Simulation summary

Crystal; Space group; System; Functional; Remark; Strain energy [meV/atom]; Uniaxial stress (tension positive) [GPa]
O4 Ti1 W1; Cmmm; uniaxially strained by -2.4% along [001]; PET-OMat-S (machine-learned potential); doubtful: it relaxed to a cell whose proportions differ from the given one's by over 8%; 4.033; -4.857